First-principles data

rev-vdW-DF2 run on trigonal WHfN (space group P3m1), neutral tungsten on the hafnium site, 27 atoms per supercell finished: density of states within about 0.4 eV of the Fermi energy = 0.414 states/eV per atom